Computed values

Compound & System & Functional & Remark & Binding energy of the Ru 3d5/2 photoemission line (zero at the Fermi level, calibrated using one measured line) [eV] & Ru 3d5/2 binding energy shift relative to the substrate peak [eV] & Initial-state contribution to the Ru 3d5/2 core-level shift relative to the substrate peak [eV] & Final-state contribution to the Ru 3d5/2 core-level shift relative to the substrate peak [eV] \\
\hline
clean Ru(0001) & surface Ru atom (bonded to 9 Ru, and to C of the adsorbate; 0.1 Å above the adsorbate-free surface's top heavy atom) beside reacted COS (split into CO (on Ru) and S (on Ru)), at a coverage of 0.99/nm² & r2SCAN ΔSCF on r2SCAN+rVV10 geometries & its lab check passed, but had no case like this; other products may be lower & 279.93 & -0.06 & -0.23 & 0.17 \\